Calculated properties

amorphous InGaZnO₄ quenched at 270 K/ps, O atom (bonded to 2 In and 1 Ga; 3.02 Å from the defect) at an O vacancy (charge 0; the missing O was bonded to 2 In and 1 Zn; nearest metals Zn at 1.7 Å, In at 1.8 Å, In at 2.3 Å, Ga at 3.2 Å and Ga at 3.2 Å) | LAK on r2SCAN geometries (remark: such values missed their lab check; a learned potential made the glass) | C_Q (e²qQ/h) of ¹⁷O: 4.66 MHz
amorphous In-Zn-O with In:Zn = 1:3, O atom (bonded to 1 In and 3 Zn; 2.67 Å from the defect) at an O vacancy holding one H (charge +1; as H on metal; the missing O was bonded to 2 In and 2 Zn; nearest metals Zn at 1.8 Å, Zn at 2.3 Å, In at 2.5 Å, In at 2.6 Å and Zn at 2.8 Å) | HSE06 on r2SCAN geometries (remark: such values missed their lab check; a learned potential made the glass; the sign means little, as η is near 1) | C_Q (e²qQ/h) of ¹⁷O: -2.29 MHz
amorphous In-Ga-Zn oxide (In:Ga:Zn = 10:1:1), O atom (bonded to 2 In and 1 Ga; 3.69 Å from the defect) at interstitial H (charge +1; as a hydroxyl; nearest metals Zn at 2.4 Å, In at 2.6 Å, Ga at 2.6 Å, In at 2.7 Å and In at 2.8 Å) | DFT (r2SCAN) (remark: such values missed their lab check; a learned potential made the glass) | C_Q (e²qQ/h) of ¹⁷O: 4.34 MHz | electric field gradient asymmetry parameter: 0.58
amorphous oxide with a metal composition of In:Ga:Zn = 2:1:1, O atom (bonded to 2 In and 1 Ga; 3.18 Å from the defect) at an O vacancy (charge 0; the missing O was bonded to 2 Ga and 1 Zn; nearest metals Ga at 1.4 Å, Ga at 1.5 Å, Zn at 2.1 Å, Ga at 2.8 Å and Ga at 3.7 Å) | LAK on r2SCAN geometries (remark: such values missed their lab check; a learned potential made the glass) | C_Q (e²qQ/h) of ¹⁷O: -4.29 MHz
amorphous oxide with a metal composition of In:Ga:Zn = 2:2:1, O atom (bonded to 2 In, 1 Ga and 1 Zn; to 1 In, 1 Ga and 1 Zn without the defect; 3.89 Å from the defect) at interstitial H (charge -1; as a hydroxyl; nearest metals Ga at 2.5 Å, In at 2.7 Å, Ga at 3.2 Å, In at 3.2 Å and Ga at 3.5 Å) | DFT (r2SCAN) (remark: such values missed their lab check; a learned potential made the glass; it may ionize in a larger cell; metals trap two of the electrons, and in HSE06 such forms are almost never as stable as charge +1; includes a lasting rearrangement of the glass) | C_Q (e²qQ/h) of ¹⁷O: 3.38 MHz | electric field gradient asymmetry parameter: 0.61
amorphous In-Ga-Zn oxide (In:Ga:Zn = 1:3:2), O atom (bonded to 3 Zn; to 1 Ga and 3 Zn without the defect; 2.33 Å from the defect) at an O vacancy (charge +2; the missing O was bonded to 1 Ga and 2 Zn; nearest metals Zn at 2.4 Å, Zn at 2.6 Å, Ga at 2.8 Å, Ga at 3.4 Å and Ga at 3.4 Å) | LAK on r2SCAN geometries (remark: such values missed their lab check; a learned potential made the glass) | C_Q (e²qQ/h) of ¹⁷O: 5.17 MHz
amorphous In-Ga-O with In:Ga = 1:5, O atom (bonded to 2 In and 2 Ga; 3.90 Å from the defect) at interstitial H (charge +1; as a hydroxyl; nearest metals In at 2.4 Å, Ga at 2.5 Å, In at 2.6 Å, Ga at 3.0 Å and Ga at 3.4 Å) | LAK on r2SCAN geometries (remark: such values missed their lab check; a learned potential made the glass) | C_Q (e²qQ/h) of ¹⁷O: 2.61 MHz
amorphous oxide with a metal composition of In:Ga:Zn = 4:2:3, O atom (bonded to 2 In and 1 Ga at 1.84 to 2.19 Å), pristine, quenched model 6 | HSE06 on r2SCAN geometries (remark: such values missed their lab check; a learned potential made the glass; the sign means little, as η is near 1) | C_Q (e²qQ/h) of ¹⁷O: 4.94 MHz
amorphous In-Zn oxide (In:Zn = 1:2), O atom (bonded to 1 In and 3 Zn; 3.45 Å from the defect) at interstitial H (charge -1; as H on metal; nearest metals Zn at 1.7 Å, Zn at 1.7 Å, Zn at 1.8 Å, Zn at 2.8 Å and In at 3.2 Å) | HSE06 on r2SCAN geometries (remark: such values missed their lab check; a learned potential made the glass; it may ionize in a larger cell; usually not the lowest form at this charge) | C_Q (e²qQ/h) of ¹⁷O: -2.18 MHz
amorphous oxide with a metal composition of In:Ga:Zn = 1:1:2, O atom (bonded to 2 Ga and 1 Zn at 1.79 to 1.94 Å), pristine, quenched model 6 | DFT (r2SCAN) (remark: such values missed their lab check; a learned potential made the glass) | C_Q (e²qQ/h) of ¹⁷O: 5.39 MHz | electric field gradient asymmetry parameter: 0.27
amorphous oxide with a metal composition of In:Ga:Zn = 3:2:1, O atom (bonded to 1 In and 2 Ga; 3.59 Å from the defect) at an O vacancy (charge 0; the missing O was bonded to 2 In and 1 Ga; nearest metals In at 1.8 Å, In at 2.3 Å, Ga at 2.6 Å, Ga at 3.0 Å and Ga at 3.3 Å) | DFT (r2SCAN) (remark: such values missed their lab check; a learned potential made the glass; it may ionize in a larger cell) | C_Q (e²qQ/h) of ¹⁷O: 6.04 MHz | electric field gradient asymmetry parameter: 0.19
amorphous oxide with a metal composition of In:Ga:Zn = 5:1:6, O atom (of a hydroxyl; neighbours Zn at 2.05 Å (which has 4 O), In at 2.10 Å (6 O), In at 2.54 Å (6 O); H at 0.971 Å; 0.97 Å from the defect) at interstitial H (charge +1; as a hydroxyl; nearest metals Zn at 2.2 Å, Zn at 2.5 Å, In at 2.6 Å, In at 2.7 Å and Ga at 2.9 Å) | LAK on r2SCAN geometries (remark: such values missed their lab check; a learned potential made the glass) | C_Q (e²qQ/h) of ¹⁷O: -6.61 MHz | electric field gradient asymmetry parameter: 0.28
amorphous In-Ga-Zn oxide (In:Ga:Zn = 5:1:3), O atom (bonded to 2 In, 1 Ga and 1 Zn at 1.84 to 2.44 Å), defect-free, quenched sample 2 | HSE06 on r2SCAN geometries (remark: such values missed their lab check; a learned potential made the glass) | C_Q (e²qQ/h) of ¹⁷O: -4.17 MHz
amorphous oxide with a metal composition of In:Ga:Zn = 1:1:4, O atom (bonded to 1 In and 3 Zn; 2.96 Å from the defect) at interstitial H (charge -1; as a hydroxyl; nearest metals Ga at 2.5 Å, In at 2.5 Å, In at 2.6 Å, In at 2.7 Å and Zn at 2.8 Å) | DFT (r2SCAN) (remark: such values missed their lab check; a learned potential made the glass; it may ionize in a larger cell; metals trap two of the electrons, and in HSE06 such forms are almost never as stable as charge +1; includes a lasting rearrangement of the glass; the sign means little, as η is near 1) | C_Q (e²qQ/h) of ¹⁷O: 1.20 MHz | electric field gradient asymmetry parameter: 0.99
amorphous Ga-Zn-O with Ga:Zn = 2:1, O atom (bonded to 2 Ga and 2 Zn; 3.51 Å from the defect) at an O vacancy holding one H (charge -1; as H on metal; the missing O was bonded to 2 Ga and 2 Zn; nearest metals Ga at 1.1 Å, Ga at 1.7 Å, Zn at 2.5 Å, Ga at 3.2 Å and Zn at 3.4 Å) | HSE06 on r2SCAN geometries (remark: such values missed their lab check; a learned potential made the glass; metals trap two of the electrons, and in HSE06 such forms are almost never as stable as charge +1; includes a lasting rearrangement of the glass; the sign means little, as η is near 1) | C_Q (e²qQ/h) of ¹⁷O: -2.51 MHz
amorphous oxide with a metal composition of In:Ga:Zn = 2:1:3, O atom (bonded to 1 In, 1 Ga and 2 Zn at 1.97 to 2.17 Å), pristine, quenched model 1 | HSE06 on r2SCAN geometries (remark: such values missed their lab check; a learned potential made the glass) | C_Q (e²qQ/h) of ¹⁷O: -3.30 MHz
amorphous oxide with a metal composition of In:Ga:Zn = 1:2:1, O atom (bonded to 2 In and 1 Ga; 3.29 Å from the defect) at interstitial H (charge -1; as H on metal; nearest metals Zn at 1.6 Å, Ga at 1.8 Å, In at 3.1 Å, Ga at 3.2 Å and Ga at 3.2 Å) | DFT (r2SCAN) (remark: such values missed their lab check; a learned potential made the glass; usually not the lowest form at this charge) | C_Q (e²qQ/h) of ¹⁷O: 5.21 MHz | electric field gradient asymmetry parameter: 0.54
amorphous In-Ga-Zn oxide (In:Ga:Zn = 3:1:2), O atom (bonded to 2 In, 1 Ga and 1 Zn at 1.93 to 2.47 Å), defect-free, quenched sample 4 | DFT (r2SCAN) (remark: such values missed their lab check; a learned potential made the glass) | C_Q (e²qQ/h) of ¹⁷O: 1.86 MHz | electric field gradient asymmetry parameter: 0.65
amorphous In-Ga-Zn oxide (In:Ga:Zn = 2:1:2), O atom (bonded to 1 In, 1 Ga and 1 Zn at 1.81 to 2.08 Å), defect-free, quenched sample 2 | DFT (r2SCAN) (remark: such values missed their lab check; a learned potential made the glass) | C_Q (e²qQ/h) of ¹⁷O: 4.06 MHz | electric field gradient asymmetry parameter: 0.51
amorphous In-Ga-O with In:Ga = 2:1, O atom (bonded to 3 In; to 3 In and 1 Ga without the defect; 2.51 Å from the defect) at an O vacancy holding two H (charge 0; as two H on metals; the missing O was bonded to 4 In; nearest metals In at 2.1 Å, In at 2.2 Å, In at 2.6 Å, In at 2.6 Å and In at 3.5 Å) | LAK on r2SCAN geometries (remark: such values missed their lab check; a learned potential made the glass) | C_Q (e²qQ/h) of ¹⁷O: 3.51 MHz
amorphous Ga-Zn-O with Ga:Zn = 1:2, O atom (bonded to 3 Zn at 1.87 to 1.91 Å), pristine, quenched model 1 | DFT (r2SCAN) (remark: such values missed their lab check; a learned potential made the glass) | C_Q (e²qQ/h) of ¹⁷O: 5.02 MHz | electric field gradient asymmetry parameter: 0.44
amorphous Ga-Zn oxide (Ga:Zn = 5:1), O atom (bonded to 1 Ga and 2 Zn; 2.68 Å from the defect) at an O vacancy holding one H (charge -1; as H on metal; the missing O was bonded to 2 Ga and 1 Zn; nearest metals Ga at 1.2 Å, Ga at 1.8 Å, Zn at 2.5 Å, Ga at 3.3 Å and Ga at 3.3 Å) | HSE06 on r2SCAN geometries (remark: such values missed their lab check; a learned potential made the glass; metals trap two of the electrons, and in HSE06 such forms are almost never as stable as charge +1) | C_Q (e²qQ/h) of ¹⁷O: 5.72 MHz
amorphous In-Ga-Zn oxide (In:Ga:Zn = 4:1:1), O atom (bonded to 4 In and 1 Zn; 3.77 Å from the defect) at interstitial H (charge +1; as a hydroxyl; nearest metals In at 2.7 Å, Ga at 2.7 Å, In at 2.7 Å, In at 2.8 Å and In at 2.9 Å) | HSE06 on r2SCAN geometries (remark: such values missed their lab check; a learned potential made the glass) | C_Q (e²qQ/h) of ¹⁷O: 0.88 MHz
amorphous In2O3, O atom (bonded to 3 In; to 4 In without the defect; 1.82 Å from the defect) at interstitial H (charge -1; as a hydroxyl; nearest metals In at 2.6 Å, In at 2.7 Å, In at 2.8 Å, In at 2.9 Å and In at 3.0 Å) | HSE06 on r2SCAN geometries (remark: such values missed their lab check; a learned potential made the glass; metals trap two of the electrons, and in HSE06 such forms are almost never as stable as charge +1; includes a lasting rearrangement of the glass) | C_Q (e²qQ/h) of ¹⁷O: -2.76 MHz
amorphous In-Ga-O with In:Ga = 1:1, O atom (bonded to 2 In and 2 Ga at 1.85 to 2.36 Å), pristine, quenched model 1 | LAK on r2SCAN geometries (remark: such values missed their lab check; a learned potential made the glass) | C_Q (e²qQ/h) of ¹⁷O: 2.71 MHz
amorphous oxide with a metal composition of In:Ga:Zn = 2:3:1, O atom (neighbours Ga at 1.88 Å (which has 4 O), Zn at 1.94 Å (4 O), In at 2.33 Å (5 O); 1.53 Å from the defect) at an O vacancy (charge +2; the missing O was bonded to 2 In, 1 Ga and 1 Zn; nearest metals Ga at 1.7 Å, Zn at 2.1 Å, In at 2.4 Å, In at 2.5 Å and In at 3.5 Å) | HSE06 on r2SCAN geometries (remark: such values missed their lab check; a learned potential made the glass; includes a lasting rearrangement of the glass) | C_Q (e²qQ/h) of ¹⁷O: 4.06 MHz | electric field gradient asymmetry parameter: 0.80